DFT results

KLaS2 (potassium lanthanum sulfide) [R-3m], +3% uniaxial strain along [1-100]; GGA-PBEsol; ΔE vs. the undeformed cell: 5.382 meV per atom; uniaxial stress σ (positive in tension): 2.066 GPa
ZnSe (zinc(II) selenide), +3% uniaxial strain along [111]; PET-MAD-S 1.6 (machine-learned potential); ΔE vs. the undeformed cell: 5.783 meV per atom; uniaxial stress σ (positive in tension): 2.814 GPa
In4AlPAs4 [R3m], -3% uniaxial strain along [11-20]; LDA; ΔE vs. the undeformed cell: 6.546 meV per atom; uniaxial stress σ (positive in tension): -2.678 GPa
Ca2SnO4 (dicalcium stannate) [Pbam], +3% biaxial strain in the (001) plane; PET-MAD-S 1.6 (machine-learned potential); ΔE vs. the undeformed cell: 17.96 meV per atom; mean biaxial stress (tension positive): 7.095 GPa
Rb3K3TeS2Se3 [R3], +0.75% uniaxial strain along [1-100]; r²SCAN; ΔE vs. the undeformed cell: 0.130 meV per atom; uniaxial stress σ (positive in tension): 0.154 GPa
open-framework elemental silicon (Si24), -0.5% biaxial strain in the (010) plane; LDA; ΔE vs. the undeformed cell: 0.586 meV per atom; mean biaxial stress (tension positive): -0.889 GPa
In5AlP4Sb2 [P3m1], +1.5% uniaxial strain along [1-100], other dimensions held; SevenNet-l3i5 (machine-learned potential); ΔE vs. the undeformed cell: 1.574 meV per atom; uniaxial stress σ (positive in tension): 1.171 GPa
wurtzite beryllium selenide, +3% biaxial strain in the (11-20) plane, other dimensions held; mBEEF; ΔE vs. the undeformed cell: 18.17 meV per atom; mean biaxial stress (tension positive): 5.443 GPa
Sr5Se4Te [Immm], +3.6% uniaxial strain along [001]; BEEF-vdW; ΔE vs. the undeformed cell: 7.138 meV per atom; uniaxial stress σ (positive in tension): 1.931 GPa
K2BaMo2O8 [R-3m], -1% uniaxial strain along [1-100]; GGA-PBEsol; ΔE vs. the undeformed cell: 0.191 meV per atom; uniaxial stress σ (positive in tension): -0.362 GPa
Ag4S3O3 [P1], -1% biaxial strain in the (100) plane; r²SCAN; ΔE vs. the undeformed cell: 0.837 meV per atom; mean biaxial stress (tension positive): -0.768 GPa
RbInSe [Cmcm], +2% uniaxial strain along [010]; GGA-PBEsol; ΔE vs. the undeformed cell: 1.534 meV per atom; uniaxial stress σ (positive in tension): 0.713 GPa
YSc3In2N6 [P3m1], +3% biaxial strain in the (10-10) plane; r²SCAN; ΔE vs. the undeformed cell: 26.89 meV per atom; mean biaxial stress (tension positive): 10.99 GPa
Zn2SSe [P3m1], +2.25% uniaxial strain along [0001]; AM05; ΔE vs. the undeformed cell: 3.256 meV per atom; uniaxial stress σ (positive in tension): 2.306 GPa
Rb2Sc2F4Br3Cl [I4mm], -4.5% biaxial strain in the (001) plane, other dimensions held; MACE-MPA-0 (machine-learned potential); ΔE vs. the undeformed cell: 49.33 meV per atom; mean biaxial stress (tension positive): -7.760 GPa
Al3B2As5 [R3m], -2.4% biaxial strain in the (10-10) plane; MS0; ΔE vs. the undeformed cell: 15.28 meV per atom; mean biaxial stress (tension positive): -5.414 GPa